formula  case  functional  d(Ga–As) at the TS (bond formed) [Å]  d(C–Ga) at the TS (bond formed) [Å]  transition-state interatomic distance of the Ga–C bond broken in the reaction [Å]  lower bound on the imaginary frequency of the transition state [cm^-1]
clean GaAs(111)A-(2×2) surface  reaction Ga(C2H5)3(g) → Ga(C2H5)2* + C2H5* (dissociative adsorption; Ga(C2H5)2 goes to the As atom and C2H5 to the Ga atom) at two bonded surface atoms (bare Ga and bare As), 1.66 nm² surface cell  r²SCAN+rVV10  2.74  2.59  2.10  22